r2SCAN run on Li₂GaAlO₄ (Pmn2₁) finished: net spin moment = 0.00 Bohr magnetons per atom
HSE06 run on potassium yttrium double sulfate (KY(SO₄)₂) (R3̄) finished: net spin moment = 0.00 Bohr magnetons per atom
r2SCAN run on Gd₂CCl (R3̄m) finished: net spin moment = 3.66 Bohr magnetons per atom
r²SCAN+rVV10 run on Ga₂SnSi₂Te₃ (R3m) finished: net spin moment = 0.00 Bohr magnetons per atom
r2SCAN run on CaTeO3 (P41) finished: net spin moment = 0.00 Bohr magnetons per atom
HSE06 run on Ba₂CdWO₆ (C2/m) finished: net spin moment = 0.00 Bohr magnetons per atom
r2SCAN run on HfPdGe (F-43m) finished: net spin moment = 0.00 Bohr magnetons per atom
r2SCAN run on Li₃Mg₂Ru₁₀Si₅ (I4/mmm) finished: net spin moment = 0.00 Bohr magnetons per atom
r2SCAN run on Mg₂MnGa₃ (Cmcm) finished: net spin moment = 0.00 Bohr magnetons per atom
r2SCAN run on LiYPt₂P₂ (P3̄m1) finished: net spin moment = 0.00 Bohr magnetons per atom
PBE run on La2Ir3Si (R-3m) finished: net spin moment = 0.00 Bohr magnetons per atom
r2SCAN run on YbNiGe (Pnma) finished: net spin moment = 0.00 Bohr magnetons per atom
rev-vdW-DF2 run on BaBi₂Te₄ (R3̄m) finished: net spin moment = 0.00 Bohr magnetons per atom
r²SCAN+U run on Li₂Fe₄O₇ (P1̄) finished: net spin moment = 0.00 Bohr magnetons per atom
r²SCAN+U run on brownmillerite Sr₂MnAlO₅ finished: net spin moment = 0.00 Bohr magnetons per atom
r²SCAN+U run on Sr₂CoUO₆ (P2₁/c) finished: net spin moment = 0.00 Bohr magnetons per atom